Simulation summary

Crystal  Symmetry  Theory  Strongest infrared line [cm-1]  Strongest infrared line's intensity [km/mol]  Total infrared intensity [km/mol]  Highest polar longitudinal frequency [cm-1]
Ti3V2W(PO4)6  R3  r²SCAN+U and HSE06  942  8932  40258  1224
NbLi2O3  C2/m  DFT (r2SCAN)  254  540  4857  763
MgCr2Sb2(PO4)4  P-1  r²SCAN+U and HSE06  992  3195  18986  1287
vanadium(IV) oxide (VO2)  C2/m  r²SCAN+U and HSE06  547  2002  4735  923
tetragonal bismuth(III) oxyiodide  P4/nmm  r²SCAN+rVV10 and r²SCAN  246  1866  2630  497
TmTaO4  P2/c  DFT (r2SCAN)  661  1058  5723  834
BaAsS3  P21/c  r²SCAN+rVV10 and r²SCAN  429  209  1055  460
HfIn2F6  P-3m1  r²SCAN+rVV10 and r²SCAN  435  1647  3664  546